Calculated properties

When SiHI3(ads) on the mixed Si–Ti termination of C54-TiSi2(131) (unit cell edges a < b < c) is calculated with rev-vdW-DF2 (remark: some starts fell apart, so it may be short-lived), the work function change on adsorption (one adsorbate per 1.11 nm²) is 0.40 eV.
We ran rev-vdW-DF2 on Ni(CO)4 on the Al/Ni-terminated (110) surface of NiAl at an initial CO coverage of 4.3 nm⁻² (slab area 0.94 × 10⁻¹⁴ cm² per cell) (remark: an adsorbed state may be short-lived; it may split as it lands) and found that its work function change on adsorption is 0.14 eV.
When atomic carbon adsorbed on the Si-terminated (210) surface of HfSi (b < c < a setting) is calculated with rev-vdW-DF2 (remark: the surface itself rearranges), the work function change on adsorption (one adsorbate per 1.07 nm²) is -0.05 eV.